Compound  Symmetry  Case  Method  DOS within ~0.2 eV of E$_F$ [states/eV per atom]  Fermi velocity averaged over the Fermi surface [10⁵ m/s]  Spin polarisation near the Fermi level [%]  Largest local magnetic moment (spin contribution) [μ_B]
Ce$_2$NAs  P3m1  on the lattice of Y2NAs  r²SCAN  0.818  0.648  99.50  0.885